## amorphous In-Ga-Zn oxide (In:Ga:Zn = 5:1:6), O atom (bonded to 1 In, 1 Ga and 2 Zn at 1.85 to 2.33 Å), defect-free, quenched sample 3
HSE06 on r2SCAN geometries results
remark: such values missed their lab check; a learned potential made the glass
C_Q (e²qQ/h) of ¹⁷O: -2.37 MHz

## monoclinic HfO2 in P21/c, interstitial Ag, in its lowest form at each charge
DD-r2SCAN results
remark: the supercell may bias an open shell's anisotropy; not checked against measurements
gradient of formation energy against tensile biaxial strain, (001) plane, charge +2, p-type limit (E_F at VBM): -175 meV/%
strain coefficient of the formation energy for uniaxial stress along [100], tension positive, charge state q = +2, E_F = VBM: -39 meV/%